First-principles data

| Compound | Symmetry | System | Functional | Remark | Result |
|---|---|---|---|---|---|
| Ti cluster of 2 atoms on β-Si3N4(10-10) carrying 4.5 NH2/nm² and 4.5 NH/nm² | - | - | r2SCAN+rVV10 | this method missed its lab check; reactions weren't searched for, so a lower one may exist | energy difference E(surface bonds broken) − E(lowest intact form) -2.33 eV |
| H/Ge(111) at a coverage of one H on every top-layer Ge atom | - | etch step (*Ge)SiI3 + H2O(g) → *GeH + SiI3(OH)(g) (H2O breaking the last Si-Ge back bond), lateral cell size: 1.25 nm² | r2SCAN+rVV10 | - | Si-O distance at the transition state (a bond that the reaction forms) 1.79 Å; Ge-H distance at the transition state (a bond that the reaction forms) 2.12 Å; oxygen–hydrogen separation in the transition state for the bond that breaks 1.03 Å; silicon–germanium separation in the transition state for the bond that breaks 3.26 Å; lower bound on the imaginary frequency of the transition state 203 cm-1 |
| amorphous phase of In-Ga-Zn-O with 3:1:1 cation stoichiometry | - | O atom (bonded to 3 In; 2.92 Å from the defect) at interstitial H (charge -1; as a hydroxyl; nearest metals In at 2.7 Å, In at 2.7 Å, In at 2.7 Å, In at 2.8 Å and Ga at 3.1 Å) | LAK on r2SCAN geometries | such values missed their lab check; a learned potential made the glass; metals trap two of the electrons, and in HSE06 such forms are almost never as stable as charge +1; includes a lasting rearrangement of the glass | NQCC C_Q for ¹⁷O 4.24 MHz |
| zinc-blende GaAs | F-43m | O on As's site next to Si on Ga's site, charge +1, spin 1/2, about C1 symmetry, nucleus: Ga with 4 As at 2.45 to 2.46 Å, 4.08 Å from the atom with the most spin | HSE06 | this charge is never the stable one; the isotropic part lacks core polarization | A_iso(⁶⁹Ga) 108 MHz; b(⁶⁹Ga) (axial hf term, A∥ = a + 2b) 5.44 MHz |
| wurtzite ZnO | P63mc | N on O's site next to a vacancy of Zn, charge +1, C1 symmetry, atom: the defect's N, with 1 O and 3 Zn as neighbours | r2SCAN | the defect's name may not fit its relaxed structure | highest single-atom vibrational wavenumber with all other atoms frozen 1075 cm-1; single-atom vibrational frequency along the axis of intermediate stiffness with all other atoms frozen 342 cm-1; lowest principal Einstein frequency of the atom with the rest of the lattice held fixed 321 cm-1 |
| BN | F-43m | nearest-neighbor S_{N}–H_{i} pair, charge 0, C3v symmetry, local vibrational mode: the highest of 2, mainly a stretch of B-H | r2SCAN | the neighbours' giving way would lower it by roughly 1% | 1D anharmonic fundamental frequency along this mode 2871 cm-1; anharmonic v = 0 → 2 transition wavenumber 5688 cm-1; anharmonic fundamental wavenumber with deuterium substituted for hydrogen 2092 cm-1; anharmonic H/D frequency ratio 1.372; (ν_anh − ν_harm)/ν_harm -1.8 % |
| a 5-atom Zn cluster on monolayer MoSe2 | - | unreacted with the surface | PBEsol | the same calculation in r2SCAN+rVV10 missed its lab check; a larger cell may hold a lower, longer shape | E(heaped or upright) − E(flat-lying) 0.09 eV |
| adsorbate-free Ru(0001) | - | C atom (bonded to 3 H and N; one of 4 alike) of intact adsorbed W(NtBu)2(NMe2)2, adsorption density 0.63 nm⁻² | PBEsol ΔSCF on r2SCAN+rVV10 geometries | not checked against measurements; partly dissociated, with a bond stretched by over 18%; at best metastable, as a reacted form is lower | core-level C 1s binding-energy shift (relative to C bonded to 3 H and N in gaseous W(NtBu)2(NMe2)2, after adding the adsorbate-free surface's work function) -0.47 eV |
| reactant complex of the gas-phase protolysis W((CH3)3CN)2(N(CH3)2)2 + CH3OH → W((CH3)3CN)2(N(CH3)2)(CH3O) + HN(CH3)2 | - | spin-zero state | ωB97M-V//ωB97X-D3(BJ) | not checked against measurements | enthalpy relative to the separated reactants at 298 K -27.7 kJ/mol |
| adsorbate-free Cu(110) | - | surface Cu atom (bonded to 7 Cu, and to Si of the adsorbate; 0.1 Å above the adsorbate-free surface's top heavy atom; one of 2 alike) beside the adsorbed product of the step SiMe3(NMe2) → SiMe3* + NMe2*, adsorption density 0.93 nm⁻² | r2SCAN ΔSCF on r2SCAN+rVV10 geometries | its lab check passed, but had no case like this; the product may have lower forms | BE(Cu 2p3/2) relative to the Fermi edge with single-line experimental calibration 932.60 eV; ΔEB(Cu 2p3/2) relative to the substrate line -0.20 eV; initial-state component of the Cu 2p3/2 binding energy shift with respect to the substrate line -0.38 eV; final-state contribution to the Cu 2p3/2 core-level shift relative to the substrate peak 0.18 eV |
| amorphous In-Ga-O with In:Ga = 1:5 | - | O atom (bonded to 4 Ga; 2.56 Å from the defect) at interstitial H (charge +1; as a hydroxyl; nearest metals Ga at 2.3 Å, Ga at 2.5 Å, Ga at 2.5 Å, Ga at 2.7 Å and Ga at 3.2 Å) | r2SCAN | such values missed their lab check; a learned potential made the glass | NQCC C_Q for ¹⁷O -3.17 MHz; quadrupolar asymmetry parameter ηQ 0.75 |
| GaN(0001) with NH2 (θ = 0.75) and NH3 (θ = 0.25) coadsorbed on separate surface Ga atoms | - | etch step *Ga + *NH2 + HCl(g) → *Ga-Cl + NH3(g) (HCl turning NH2 into NH3), in-plane supercell area: 1.05 nm2 | rev-vdW-DF2//r2SCAN+rVV10 | not checked against measurements; a higher saddle may lie on the way; the polar slab has an unscreened field; the saddle covers only a later part of the step; the saddle may be that of another motion | activation energy from the initial state 1.09 eV; energy of the transition state relative to the isolated reactants 0.30 eV |
| amorphous Ga-Zn-O with Ga:Zn = 1:1 | - | O atom (bonded to 2 Ga and 1 Zn; 2.82 Å from the defect) at an O vacancy holding two H (charge +2; as one H on metal and a hydroxyl; the missing O was bonded to 1 Ga and 2 Zn; nearest metals Ga at 1.7 Å, Zn at 2.1 Å, Zn at 2.1 Å, Zn at 2.9 Å and Zn at 3.8 Å) | r2SCAN | such values missed their lab check; a learned potential made the glass | NQCC C_Q for ¹⁷O 5.20 MHz; quadrupolar asymmetry parameter ηQ 0.89 |
| polar orthorhombic (Pca21) Hf0.5Zr0.5O2 with Er on 6.25% of the cation sites and compensating vacancies on 1.56% of the O sites | - | (001) film at 0% biaxial strain, one quasi-random Hf15Zr15Er2O63 cell, uniform polarization reversal with the polar and spacer layers swapping roles | PBEsol | the same calculation in r2SCAN+rVV10 missed its lab check; real films switch at far lower fields | intrinsic coercive field from max. dE/dP along the path, forward switching 10.6 MV/cm; intrinsic switching field from the maximum slope of the energy path, backward 7.8 MV/cm |
| beta-Ga2O3 | C2/m | Fe on Ga's site next to Li on Ga's site, charge 0, spin 5/2, on the Ga site with 4 O at a mean 1.84 Å and the Ga site with 6 O at a mean 2.00 Å, about C1 symmetry, nucleus: Li with 4 O at 1.81 to 2.00 Å, part of the defect, 3.27 Å from the atom with the most spin | r2SCAN on HSE06 geometries | - | isotropic HFCC of ⁷Li -0.41 MHz; ⁷Li dipolar hyperfine coupling T (A∥ = a_iso + 2T) -0.60 MHz; quadrupole coupling constant χ(⁷Li) 0.16 MHz; net unpaired spin inside the atomic Voronoi polyhedron 0.000 electrons |
| Ti2AlC | P6_3/mmc | Fe_{Al} | r2SCAN | - | partial charge on iron from Bader analysis -0.92 e; Fe site moment, m(Fe) 3.05 μB; relaxation volume ΔV_rel -1.6 Å3; d_min(Fe-Ti) 2.82 Å; d_min(Fe-Al) 2.85 Å |
| amorphous In-Zn oxide (In:Zn = 1:3) | - | O atom (bonded to 2 In and 2 Zn; 3.21 Å from the defect) at an O vacancy (charge 0; the missing O was bonded to 2 In and 1 Zn; nearest metals Zn at 1.2 Å, In at 1.9 Å, In at 2.1 Å, Zn at 3.2 Å and Zn at 3.4 Å) | r2SCAN | such values missed their lab check; a learned potential made the glass | NQCC C_Q for ¹⁷O -3.27 MHz; quadrupolar asymmetry parameter ηQ 0.72 |
| amorphous ZnSnO3 | - | reaction Sn-O + NH3 → Sn-NH2 + H-O of one molecule with one Sn-O bond, at one 2.06 Å bond picked as typical, with the attacked Sn bonded to 6 O, and the leaving O to 2 Zn and 2 Sn at angles of 91°, 98° and 104° to the bond | r2SCAN+rVV10 | barely checked against measurements; a learned potential made the glass; other bonds change too; probably about 0.2 eV too low, to judge by coupled cluster on molecules; the search is unsure in glasses with a metal; the attacked bond doesn't fully break; includes a lasting rearrangement of the glass | energy of the transition state with respect to the separated reactants (free molecule and glass) 2.05 eV |
| 1L MoS2 with a top-layer S vacancy concentration of 1/16 | - | etch step ClF3(g) → ClF2 (near the surface, with no covalent bond to it) + F (on 3 Mo), where the ClF2 is held as an anion (ClF3 breaking its Cl-F bond), lateral cell size: 1.40 nm² | r2SCAN+rVV10 | not checked against measurements; no saddle was found; the barrier from the intact adsorbed state is unknown | activation energy relative to the start of the reaction path 0.00 eV |
| sapphire (Al2O3) | - | Tc_{Al}, charge -1, spin 1/2, about C3 symmetry, nucleus: Al with 6 O at 1.84 to 2.02 Å, 2.76 Å from the atom with the most spin, mean of 3 alike | DD-PBE0 on HSE06 geometries | - | ²⁷Al quadrupolar coupling constant -1.48 MHz; net unpaired spin inside the atomic Voronoi polyhedron 0.001 electrons |
| an extra Li atom in amorphous GeSe | - | charge +1, mean over cells | DD-PBE0 on r2SCAN geometries | not checked against measurements; a learned potential made the glass | activation barrier for moving 10 Å from the ground-state site 0.61 eV |
| sphalerite-type ZnO with Ge occupying 2.08% of the cation sublattice and compensating vacancies occupying 2.08% of it | - | no applied stress, one SQS realization with cell contents Zn46GeO48 | HSE06 on r2SCAN+rVV10 geometries | this method missed its lab check | calculated electronic band gap (counting any defect levels) 2.22 eV |
| wurtzite Al0.67Sc0.33N(0001) film sandwiched between Ru-terminated RuAl(001) electrodes under short-circuit conditions | - | 8 cation planes thick, ordered alloy with zigzag chains of the rarer cation, CsCl-type RuAl strained to fit the film, abrupt single-domain model, polarized from bottom to top, with one N moved from the film's outermost layer into the electrode at the bottom interface, one per 83 Å², neutral cell | RPBE on r2SCAN+rVV10 geometries | not checked against measurements; the electrode is strained by up to 5.5% | energy to transfer that N atom into the electrode 2.05 eV |
| reaction Co(CH3CH(CH3)NC(CH2)NCH(CH3)CH3)* → Co* + CH3CH(CH3)NC(CH2)NCH(CH3)CH3* on Co/Si-terminated CoSi2(110) | - | - | harmonic transition-state theory on rev-vdW-DF2 | this method missed its lab check on barriers; the saddle has no imaginary mode on a rigid slab; the barrier may be too low, as DFT didn't follow the whole path | log10 of the forward rate constant in s⁻¹ at 200 °C 4.3; log10 of the forward rate constant in s⁻¹ at 300 °C 5.9; log10 of the forward rate constant in s⁻¹ at 400 °C 7.0; log10 of the backward rate constant in site⁻¹ s⁻¹ at 300 °C and unit coverages 1.4 |